First-principles data

Crystal & Symmetry & Method & Result \\
\hline
Mn3O2(BO3) & P2/m & r2SCAN+U & density of states effective mass for electrons 0.87 mₑ; effective density of states for electrons at room temperature 2e+19 per cm³; CB1–CB2 separation within the CBM spin channel 0.88 eV; m_h* 12 mₑ; hole density-of-states effective mass 12 mₑ; effective valence band density of states (300 K) 1e+21 per cm³ \\
CaCuP2O7 & P21/c & r2SCAN+U & computed electronic band gap 2.58 eV \\
trigonal La₂Pd₄AlSn & P-3m1, trigonal & r2SCAN & real part ε_1 of the complex permittivity for 633 nm light -2.1; optical dielectric constant (imaginary part, 633 nm) 8.6 \\
VIr6Al5 & Immm & r2SCAN & net magnetization 0.00 μB per atom \\
monoclinic C₂H₂KN₅O₂ & P2₁/c, monoclinic & r2SCAN+rVV10 & E_f -0.15 eV/atom \\
monoclinic Ca₃Cu₂Ga₄ & C2/m, monoclinic & r2SCAN & number of electrons in occupied 3d states per Cu atom 9.7; centre of gravity of the occupied Cu 3d states with respect to the Fermi energy -3.15 eV; number of electrons in occupied 4s states per Ga atom 1.4; centre of gravity of the occupied Ga 4s states with respect to the Fermi energy -6.14 eV; number of electrons in occupied 4p states per Ga atom 2.8; centre of gravity of the occupied Ga 4p states with respect to the Fermi energy -2.04 eV \\
orthorhombic Sr₂ZnAs & Amm2, orthorhombic & r2SCAN+rVV10 & free-carrier plasma frequency 2.34 eV; √⟨v_F²⟩ 4.36 ×10⁵ m/s; resistivity–mean free path product (ρλ) 41.2 ×10⁻¹⁶ Ω m²; minimum unscreened plasma frequency 0.96 eV; plasma frequency along the direction where it is highest 3.81 eV; best-axis ρλ 16.6 ×10⁻¹⁶ Ω m² \\
SbAs3 & R-3m & r2SCAN+rVV10 & modulus of elasticity in shear 22.4 GPa; Young's modulus (Y) 56.5 GPa; Poisson ratio (ν) 0.26; density 5.86 g/cm³; incompressibility K 31.8 GPa; elastic anisotropy index Aᵁ 5.8 \\